Formula  Space group  System  Theory  Remark  Result
Mn_Co at the Si-terminated CoSi2(111)/Si-terminated 3C-SiC(111) coincidence interface  -  solute at the most open of the Co sites, 1.10 nm² of interface per solute, matching 9:13 surface unit cells, rotated 13.9°, SiC at 1.5% and 1.5% strain  r²SCAN  not checked against measurements; an idealized interface, with no sites tried inside the SiC  ΔE_seg from a substitutional site in bulk CoSi2 (negative = attractive) -0.46 eV
(OH + H)/AlN(10-10) (one Al-OH bond per top Al, one N-H bond per top N)  -  Cl atom (bonded to B; accepting an H bond from O; one of 3 alike) of intact adsorbed BCl3, adsorbed at an areal density of 1.08/nm²  r2SCAN+rVV10  the surface is metastable, as it has a lower form; a bond of the surface opens  r(Cl-B) 1.91 angstrom; H···A distance as acceptor A in O–H···A 2.37 angstrom; Δz above the uppermost heavy atom of the adsorbate-free surface 1.6 angstrom
reaction Al(CH3CH(CH2)CH3)(acac)* → Al(acac)* + CH3CH(CH2)CH3* on Al/Cu-terminated η2-CuAl(001) (axes b < c < a)  -  acac: acetylacetonate  rev-vdW-DF2  this method puts whole depositions too far uphill  surface reaction energy ΔE, each adsorbate in its own cell 0.50 eV
Ru  P6_3/mmc, hexagonal  Mn–Mn solute pair (both atoms on Ru lattice sites), 96 atoms in the defect-free supercell  PBEsol on rescaled r2SCAN geometries  not checked against measurements; the functionals find different magnetic states; only an order of magnitude, with no vibrational entropy  log₁₀ K_pair at 100 °C (dilute-limit equilibrium ratio of pair concentration to the product of isolated-solute concentrations, all per host atom) 1.2; log₁₀ K_pair at 400 °C (dilute-limit equilibrium ratio of pair concentration to the product of isolated-solute concentrations, all per host atom) 1.1
WBr5(g) + 5/2 H2O(g) → W(s) + 5/4 O2(g) + 5 HBr(g)  -  -  ωB97M(2) with measured sublimation enthalpies  the same calculation in ωB97M-V missed its lab check  enthalpy of reaction at 298 K 6.82 eV
As on Ga's site with added H near the interface of Al2O3 on As-terminated In0.5Ga0.5As(001)  -  top interface Al2O3/In0.5Ga0.5As(001) with As termination, no. 1, 5.5 Å on the In0.5Ga0.5As side  r²SCAN  one site in one model; shallow levels aren't counted; the passivant doesn't stay bonded at the defect  sole stable charge state within the In0.5Ga0.5As band gap 1 e
amorphous Ga-Zn oxide (Ga:Zn = 5:1)  -  O atom (bonded to 2 Ga and 1 Zn; 3.37 Å from the defect) at interstitial H (charge -1; as a hydroxyl; nearest metals Ga at 2.4 Å, Ga at 2.5 Å, Zn at 2.8 Å, Ga at 2.9 Å and Ga at 3.0 Å)  r²SCAN  such values missed their lab check; a learned potential made the glass; metals trap two of the electrons; includes a lasting rearrangement of the glass  ¹⁷O C_Q 5.82 MHz; quadrupole asymmetry parameter η 0.45
sinoite (N2OSi2)  -  Sb_Si center, M_tot = 1 μ_B at q = -2, M_tot = 0 μ_B at q = -3, metastable state at q = -3  HSE06  one charge is never the lowest (negative U); the same atoms are lower as another defect; such values missed their lab check  lattice relaxation energy in charge state -2, starting from the relaxed structure of charge state -3 1.27 eV; SHR in charge state -2, from the geometry of charge state -3 31; effective phonon frequency ħΩ for charge state -2 in the -2/-3 configuration coordinate diagram 35 meV; lattice relaxation energy in charge state -3, starting from the relaxed structure of charge state -2 1.34 eV; SHR in charge state -3, from the geometry of charge state -2 35; effective phonon frequency ħΩ for charge state -3 in the -2/-3 configuration coordinate diagram 33 meV
Si(100)-(2×1) with one OH and one H on each dimer, all OH on the same side of the dimer row  -  etch step (*Si)2(*SiH)Si(OH) + HBr(g) → (*Si)2(*SiH)SiBr + H2O(g) (HBr replacing OH), 1.18 nm² surface cell  r2SCAN+rVV10  a proton is already shared or passed in the adsorbed state; the surface is metastable, as it has a lower form  zero-point energy contribution to the adsorption energy prior to reaction 0.09 eV
cleavage of the Sn–O bond in the tin-oxo resist model cluster Sn(CH3)2(OH)-OSn(OH)2CH3 by aqueous HCl  -  pathway with the new ligand coordinating to the metal first, 3 additional explicit waters, preformed etchant complex at 1 mol/L  ωB97M-V/C-PCM//B3LYP-D4  this method missed its lab check; the vibrations don't confirm a saddle; a lower path may exist; the metal has fewer neighbors than in many solids, so may react far more easily than its film; the metal may hold too few waters; ωB97M-V's barriers on metals are below measured ones; forms with a further bridge, which can be much lower, were left out  Δ‡G at 25 °C (greatest increase from the reactants or any preceding local minimum) 31.0 kJ mol⁻¹; log10 k (Eyring, per bond, k in s⁻¹, 25 °C, 1 M preassociated etchant) 7.4
isolated Sn atom adsorbed at the B-type ledge of Hf(0001) (triangular microfacet geometry)  -  -  transition-state theory on r2SCAN+rVV10 with PBEsol's prefactor  this method missed its lab check on barriers; the program warned about an electronic state; the slab's magnetism may be an artefact; the prefactor is assumed, and may be tenfold off; only a scale, as the barrier is under 3 kT  exchange rate per path for step descent at 250 °C 9.4e+10 s⁻¹; exchange rate per path for step descent at 400 °C 1.8e+11 s⁻¹
Ni2Al3  P-3m1  Mn migration by the vacancy mechanism, on Al's site, paired with a vacancy of Al  PBEsol on r2SCAN geometries  the same calculation in r2SCAN missed its lab check; an upper bound  extrinsic diffusion activation energy (fixed vacancy concentration) 0.67 eV
amorphous In-Ga-Zn-O (In:Ga:Zn = 5:1:6)  -  In atom (bonded to 5 O; 3.56 Å from the defect) at an O vacancy with one H 2.0 Å away (charge -1; as H on metal; the missing O was bonded to 1 In, 1 Ga and 1 Zn; the metals nearest to the vacant site are Zn at 1.6 Å, Ga at 1.7 Å, In at 2.3 Å, Zn at 3.4 Å and In at 3.4 Å)  r²SCAN  such values missed their lab check, which had only other elements; a learned potential made the glass; it may ionize in a larger cell; metals trap two of the electrons, and in HSE06 such forms are almost never as stable as charge +1  ¹¹⁵In quadrupolar coupling constant C_Q 148 MHz; quadrupole asymmetry parameter η 0.29
hexagonal La2O3  -  Fe_La center, M_tot = 6 μ_B at q = +3, M_tot = 7 μ_B at q = +2, metastable state at q = +3  DD-r2SCAN  the same atoms are lower as another defect; may be a broken-symmetry spin state; the host also self-traps holes; such barriers missed their lab check, and real ones can be far lower  classical hole capture barrier at charge +2 from the configuration coordinate diagram 0.00 eV; ΔEb for h⁺ capture (Marcus), initial charge state +2 0.00 eV
clean InAs(110)  -  reaction SbH3(g) → SbH2* + H* (dissociative adsorption; SbH2 goes to the In atom and H to the As atom) at two bonded surface atoms (bare In and bare As), 1.57 nm² cell  r2SCAN+rVV10  -  transition-state Bader charge of the reacting As atom -0.59 e; transition-state Bader charge of the reacting In atom 0.77 e; transition-state Bader charge of the reacting Sb atom 0.58 e; transition-state Bader charge of the reacting H atom -0.18 e
amorphous In-Zn-O with In:Zn = 1:5  -  O atom (bonded to 2 In and 1 Zn; 3.62 Å from the defect) at an O vacancy (charge 0; the missing O was bonded to 1 In and 3 Zn; nearest metals Zn at 1.5 Å, Zn at 2.0 Å, Zn at 2.4 Å, In at 2.5 Å and Zn at 3.1 Å)  LAK on r2SCAN geometries  such values missed their lab check; a learned potential made the glass  ¹⁷O C_Q 5.15 MHz